Computed values

compound & functional & remark & log10 of the high-pressure-limit rate constant in s⁻¹ at 200 °C & log10 of the high-pressure-limit rate constant in s⁻¹ at 300 °C & log10 of the high-pressure-limit rate constant in s⁻¹ at 400 °C \\
\hline
gas-phase reaction Sc(OiPr)3 → ScH(OiPr)2 + Me2CO & transition-state theory on ωB97M(2)//PBE0-D3(BJ) & not checked against measurements; the saddle lies below the separated products; a lower saddle may have been missed & -6.4 & -1.9 & 1.2 \\